Crystal  Symmetry  System  Method  Result
CsCeSnS4  P21/m, #11  -  r2SCAN+rVV10 shifted to the HSE06 gap  refractive index at 31° from [001] at a wavelength of 589 nm 2.05; n (E ∥ b, λ = 589 nm) 2.08; n(589 nm) at 12° from the a axis 2.14
CaMg2Pd3  P4/mmm, #123  -  DFT-r2SCAN  electric field gradient V_zz at Ca -2.42 ×10²¹ V/m²; asymmetry parameter of the electric field gradient at Ca 0.00; Ca quadrupolar coupling constant C_Q (absolute value) 2.39 MHz; highest zero-field quadrupole resonance frequency of the Ca nuclei 0.512 MHz; electric field gradient V_zz at Mg -0.05 ×10²¹ V/m²; asymmetry parameter of the electric field gradient at Mg 0.00
SrMgCu2Ge2  P-3m1, #164  -  DFT-r2SCAN  shortest Cu–Ge distance 2.47 Å; shortest Mg–Cu distance 2.73 Å; shortest Sr–Ge distance 3.24 Å
LaBi3Mn8O20  Pm  -  r2SCAN+U  elastic stiffness constant C46 0.2 GPa
Mg2Ag7Al2  Imm2, #44  -  DFT-r2SCAN  reflectance trough wavelength 600 nm; reflectivity at the dip wavelength 68 %
NiF3  C2/m  -  r2SCAN+U+rVV10  elastic stiffness constant C46 -1.7 GPa
Ca2PdCuSb2  P-6m2  -  DFT-r2SCAN  electric field gradient V_zz at Ca -0.26 ×10²¹ V/m²; asymmetry parameter of the electric field gradient at Ca 0.00; Ca quadrupolar coupling constant C_Q (absolute value) 0.256 MHz; highest zero-field quadrupole resonance frequency of the Ca nuclei 0.055 MHz; electric field gradient V_zz at Pd 3.76 ×10²¹ V/m²; asymmetry parameter of the electric field gradient at Pd 0.00
Ca2Pt6BP  Pmmn  -  DFT-r2SCAN  Fermi-level density of states 0.33 per eV per atom
IrNb3S8  C2/m  -  r2SCAN+rVV10  reflectance (λ = 450 nm) 27 %; reflectance (λ = 550 nm) 33 %; reflectance (λ = 633 nm) 33 %; reflectance (λ = 650 nm) 33 %
KNdW2O8  C2/m  -  DFT-r2SCAN  elastic stiffness constant C44 26.0 GPa; elastic stiffness constant C55 48.9 GPa; elastic stiffness constant C66 53.3 GPa; elastic stiffness constant C15 12.5 GPa; elastic stiffness constant C25 6.1 GPa; elastic stiffness constant C35 -0.8 GPa
Ag3As  Pm-3m, #221  -  DFT-r2SCAN  interband part of Im ε(ω) at a photon energy of 3 eV 11; interband part of Im ε(ω) at a photon energy of 5 eV 5.7
Nd3Pt7Sb4  C2/m, #12  -  DFT-r2SCAN  Sb 5p PDOS per atom integrated over occupied states 3.4; occupied Sb 5p band center relative to the Fermi level -4.05 eV
In5Ga5Bi  P-6m2, #187  -  DFT-r2SCAN  Fermi-level density of states 0.28 per eV per atom
Pt5CuP  P4/mmm, #123  -  DFT-r2SCAN  shortest Pt–P distance 2.43 Å; shortest Pt–Cu distance 2.74 Å
SrIrCuAl5  Imm2, #44  -  DFT-r2SCAN  average Sr Bader charge 1.36 e; average Ir Bader charge -4.62 e; average Cu Bader charge -2.89 e; average Al Bader charge 1.23 e
BaTcO4Cl  C2/m, #12  -  DFT-HSE06  calculated bandgap 2.9 eV
Am2Ta2O7  Fd-3m  -  DFT-r2SCAN  Fermi-level density of states 0.56 per eV per atom
Rb2KLiTe2  Ibam, #72  -  r2SCAN+rVV10  calculated minimum direct band gap 2.56 eV; calculated E_g (with SOC) 2.34 eV
ScAgAuGa  F-43m  -  DFT-r2SCAN  Sc 3d PDOS per atom integrated over occupied states 2.0; occupied Sc 3d band center relative to the Fermi level -2.45 eV; Ag 4d PDOS per atom integrated over occupied states 9.8; occupied Ag 4d band center relative to the Fermi level -5.49 eV; Au 5d PDOS per atom integrated over occupied states 9.6; occupied Au 5d band center relative to the Fermi level -5.24 eV
KIrCl4  C2/c  -  r2SCAN+rVV10 shifted to the HSE06 gap  refractive index in the long-wavelength limit 1.84; ε_∞ 3.37; refractive index n (λ = 589 nm) 1.89; long-wavelength refractive-index anisotropy 0.106; Δn at 589 nm 0.132; V_d 21
SnAs3Te6  P21/m, #11  -  r2SCAN+rVV10  worst-axis ρ_0λ 197 ×10⁻¹⁶ Ω m²
USbAs  P4/nmm, #129  antimony-121 Mössbauer spectra  DFT-r2SCAN  Sb Mössbauer isomer shift with respect to InSb -0.84 mm/s; antimony nuclear quadrupole coupling e²Qq 13.78 mm/s; electric field gradient V_zz at Sb -31.4 ×10²¹ V/m²; asymmetry parameter of the electric field gradient at Sb 0.04
RbBe2F5  C2, #5  -  DFT-r2SCAN  Rb 4p PDOS per atom integrated over occupied states 6.0; centroid of the occupied Rb 4p PDOS (E_VBM = 0) -6.12 eV; F 2p PDOS per atom integrated over occupied states 5.6; centroid of the occupied F 2p PDOS (E_VBM = 0) -1.70 eV
InSbS4  P2/m, #10  -  r2SCAN+rVV10  Sb quadrupolar coupling constant C_Q (absolute value) 84.4 MHz; highest zero-field quadrupole resonance frequency of the Sb nuclei 25.2 MHz
ScNiBN  P4/nmm, #129  -  DFT-r2SCAN  N 2p PDOS per atom integrated over occupied states 4.2; occupied N 2p band center relative to the Fermi level -5.28 eV
V2CuGa  P4/mmm, #123  -  DFT-r2SCAN  worst-axis ρ_0λ 20.3 ×10⁻¹⁶ Ω m²
Pd2PtZn2  Cmmm  -  DFT-r2SCAN  CIELAB lightness L* 80; colour parameter a* 0.00; colour coordinate b* 5; colour coordinate C* (CIELAB) 5
Ti10GaSb6  P-31m, #162  -  DFT-r2SCAN  CIELAB lightness L* 75; colour parameter a* 0.00; colour coordinate b* 9; colour coordinate C* (CIELAB) 9
Rb3Mn2Br7  I4/mmm, #139  -  r2SCAN+U+rVV10  average Rb Bader charge 0.87 e; average Mn Bader charge 1.36 e; average Br Bader charge -0.76 e
tetragonal AgO  -  -  DFT-r2SCAN  B_0 82 GPa
Nb4VRu5  P4/mmm, #123  -  DFT-r2SCAN  worst-axis ρ_0λ 15.2 ×10⁻¹⁶ Ω m²
GdBiCr2O8  Imm2, #44  -  r2SCAN+U  effective valence band density of states (300 K) 8.3e+19 cm^-3; energy offset ΔE to the next same-spin valence band 0.03 eV; energy separation between the spin-up and spin-down valence-band maxima 1.78 eV